Simulation summary

HISS gives oxygen vacancy near the a-SiO2/a-InGaZnO4 interface (model 2) (mixed Ga/In/Zn coordination (1/1/1), 3.4 Å inside a-InGaZnO4 from interface 2) (remark: one site in one model; the glass itself may hold the carrier; includes a wider rearrangement of the stack; a lower structure may be missing; the same calculation in HSE06 missed its lab check) a (+2/0) charge transition level above the VBM of amorphous InGaZnO4 of 2.86 eV.
TASK gives O-vacancy defect near the interface of an amorphous Al2O3 film on amorphous InGaZnO4 (d_int = 1.6 Å (in a-InGaZnO4, from interface #2)) (remark: one site in one model; the glass itself may hold the carrier; includes a wider rearrangement of the stack; a lower structure may be missing; the same calculation in HSE06 missed its lab check) a (+2/0) charge transition level above the VBM of amorphous InGaZnO4 of 2.08 eV.
HISS gives oxygen interstitial close to the amorphous HfO2/amorphous InGaZnO4 interface (charge-dependent bonding (+2: 3 Hf + 1 O, -2: 3 Hf), 3.9 Å within a-HfO2 from interface 1) (remark: one site in one model; not converged with the cell's size; the same calculation in HSE06 missed its lab check) a (+2/+1) charge transition level above the VBM of amorphous InGaZnO4 of 1.58 eV.